Computed values

AlMgY, (101̄0)-oriented slab, around 9 Å in thickness by HSE => workfunction 3.61 eV
Ti6Sn2O in Fm-3m, (111) surface, 14.3 Å film by GGA-PBEsol => workfunction 4.33 eV